DFT results

When Hf2CoNi3Si4 (C222) (-2.25% biaxial strain in the (100) plane) is calculated with r²SCAN, the magnetic moment is 0.14 Bohr magnetons per atom.